Simulation summary

When the Vac$_{\mathrm{Zn}}^{0}$ defect (site 1 of 3) in trigonal Zn$_{6}$S$_{5}$Se (#157) (36 atoms per supercell) is calculated with DFT-HSE06, the computed largest energy gap near the Fermi level is 3.217 eV and the computed electronic gap between occupied and empty levels is 0.000 eV.

We ran DFT-PBEsol on the W$_{\mathrm{Nb}}^{0}$ defect (site 2 of 2) in orthorhombic TiNb$_{2}$WAl$_{12}$ (#35) (48 atoms per supercell) and found that its density of states within about 0.4 eV of the Fermi energy is 0.242 states/eV per atom.

We ran PET-OMat-S (machine-learned potential) on the Si$_{\mathrm{Sn}}^{0}$ defect in trigonal SnGeSi (#164) (24-atom simulation cell, with respect to the elemental phases) and found that its E$_{form}$ is -0.1 eV.

When a neutral Zr vacancy in Zr2PtGe2 (P4/mbm) (30-atom cell, from the pure elements) is calculated with revTPSS (remark: doubtful: it includes the strain energy of another functional's geometry), the E$_{form}$ is 2.5 eV.

We ran DFT (LDA) on the (110) surface of Fe2AlSi (P4/mmm) (7.9 Å film) and found that its density of states within about 0.2 eV of the Fermi energy is 0.955 states/eV per atom, its spin polarisation of the electronic states near the Fermi level is -39.98 % and its largest local magnetic moment (spin contribution) is 1.385 Bohr magnetons.

When tetragonal BaPt$_{4}$Al$_{4}$ (#87) is calculated with DFT-PBEsol, the c$_{33}$ is 241.3 GPa, the c$_{44}$ is 20.21 GPa, the ν$_{H}$ is 0.368, the polycrystalline longitudinal sound velocity is 4.043 km/s, the transverse acoustic velocity v$_{T}$ in polycrystalline form is 1.846 km/s and the Debye temperature from elastic constants is 230.0 K.

When Sb substituting for Si (4-fold site) in IrNiSi4 (R-3m) (1 in 16) is calculated with DFT-HSE06 (remark: doubtful: it includes the strain energy of another functional's geometry), the substitution energy is 1.7 eV.

When the (100) surface of PdTl2Br2Cl4 (I4/mmm) (6.9 Å film) is calculated with DFT-r2SCAN, the surface formation energy is 0.1 J m-2.

We ran rev-vdW-DF2 on C substituting for N in Hf3Zr6N (Cmc21) (1 in 4) and found that its density of states within about 0.4 eV of the Fermi energy is 0.848 states/eV per atom.

We ran DFT-PBEsol on the tetragonal Ti$_{5}$Co$_{3}$Al$_{2}$ (110) surface (#123) (8.1 Å thin film) and found that its computed band-gap energy is 0.0 eV.

When the hexagonal YAlCO (11$\bar{2}$0) surface (#186) (8.6 Å thin film) is calculated with DFT-PBEsol, the surface formation energy is 1.8 J m-2.

We ran vdW-DF2 on In substituting for Cd in BaCdOSe (P63mc) (1 in 8) (remark: doubtful: it includes the strain energy of another functional's geometry) and found that its substitution energy is 0.8 eV.

We ran DFT-r2SCAN on cubic HfRhNiSn (#216) and found that its a is 6.360 Å, its ρ$_{calc}$ is 11.85 g/cm3, its mean distance to the closest neighbouring atom is 2.754 Å and its minimum distance between any two atoms is 2.754 Å.

We ran DFT-r2SCAN on the Ag$_{\mathrm{Mn}}$ defect (next to 4 Co and 4 Mn) in cubic Mn$_{2}$CoAl (#216) (1 of 16 replaced) (remark: doubtful: the moment doesn't fit the electron count, so bands are partly filled on this k-mesh) and found that its cell spin magnetic moment is 58.89 Bohr magnetons and its largest local magnetic moment (spin contribution) is 3.602 Bohr magnetons.

We ran DFT-PBEsol on the Cd$_{\mathrm{Ga}}$ defect in Heusler FeCo$_{2}$Ga (1 of 8 replaced) and found that its density of states within about 0.4 eV of the Fermi energy is 0.495 states/eV per atom, its spin polarisation of the electronic states near the Fermi level is -6.43 %, its cell spin magnetic moment is 39.44 Bohr magnetons and its largest local magnetic moment (spin contribution) is 2.776 Bohr magnetons.

We ran DFT-PBEsol on the (100) surface of RaBe2P2 (I4/mmm) (5.6 Å film) and found that its E$_{vac}$ − E$_{F}$ is 3.8 eV.